First-principles data

TaSn2 [P6222, hexagonal], (0001) face, t_film = 7.4 Å
functional: HSE06
calculated band gap Eg: 0.00 eV

Cs2ThI6, slab cut parallel to the (111) plane, ≈14-Å-thick layer, indices in the ordered crystal's lattice basis
functional: PBEsol
calculated Eg^dir: 3.099 eV